Calculated properties

We ran r²SCAN+D3(BJ) on C12H8AgN5S3 (C2) and found that its average distance from the S site to its first coordination shell is 1.683 Å.
When BiS2 (C2/c) is calculated with r²SCAN, the average distance from the S site to its first coordination shell is 2.696 Å.
We ran r²SCAN+D3(BJ) on Nb3S10V (Pm, #6) and found that its average distance from the S site to its first coordination shell is 2.372 Å.
We ran r²SCAN+D3(BJ) on C7H4Br2S (P2_1/m, #11) and found that its average distance from the S site to its first coordination shell is 1.668 Å.
When EuS4Ta (C2/c, #15) is calculated with GGA-PBEsol, the average distance from the S site to its first coordination shell is 2.396 Å.
We ran r²SCAN on S5Ti3 (C2/c, #15) and found that its average distance from the S site to its first coordination shell is 2.444 Å.
We ran r²SCAN on CuS4W (P2/c, #13) (remark: doubtful: the result may have an error that comes from the set-up or the analysis) and found that its average distance from the S site to its first coordination shell is 2.368 Å.
We ran rVV10 on C4H8N12S6 (P2_1/c, #14) and found that its average distance from the S site to its first coordination shell is 1.711 Å.
We ran HSE06+D3 on C3H3BrN2S3 (P21/m) and found that its average distance from the S site to its first coordination shell is 1.695 Å.
We ran HSE on CdCsLaS3 (Cmcm, #63) (remark: doubtful: the result may have an error that comes from the set-up or the analysis) and found that its average distance from the S site to its first coordination shell is 2.687 Å.
We ran r²SCAN+D3(BJ) on C13H10N4S5 (C2) and found that its average distance from the S site to its first coordination shell is 1.658 Å.
When Bi2S9Sb2Sc2 (Cm, #8) is calculated with r²SCAN+D3(BJ), the average distance from the S site to its first coordination shell is 2.749 Å.
When SnMoS4 (Cm) is calculated with r²SCAN+rVV10, the average distance from the S site to its first coordination shell is 2.485 Å.
When CdMgS2 (Cmc21) is calculated with HSE (remark: doubtful: the result may have an error that comes from the set-up or the analysis), the average distance from the S site to its first coordination shell is 2.463 Å.
We ran HSE on BeCdHgS3 (Cm, #8) and found that its average distance from the S site to its first coordination shell is 2.283 Å.
When Mo2S12Y5 (C2/m, #12) is calculated with r²SCAN, the average distance from the S site to its first coordination shell is 2.643 Å.
When InRuS4 (P2_1/c, #14) is calculated with r²SCAN, the average distance from the S site to its first coordination shell is 2.385 Å.
We ran HSE on SrCaLa2Ag2S6 (Pm) and found that its average distance from the S site to its first coordination shell is 2.804 Å.
We ran GGA-PBEsol on BaS6 (C2/c, #15) and found that its average distance from the S site to its first coordination shell is 2.050 Å.
When RuS4 (C2/c) is calculated with r²SCAN+D3(BJ), the average distance from the S site to its first coordination shell is 2.059 Å.
We ran r²SCAN+rVV10 on In2TiS3 (P21/m) and found that its average distance from the S site to its first coordination shell is 2.448 Å.
We ran HSE06+D3 on C5H6N4S (P2_1, #4) and found that its average distance from the S site to its first coordination shell is 1.685 Å.
We ran r²SCAN+rVV10 on NbS5W (P2_1/m, #11) and found that its average distance from the S site to its first coordination shell is 2.443 Å.
We ran r²SCAN on W2S (C2/m) and found that its average distance from the S site to its first coordination shell is 2.499 Å.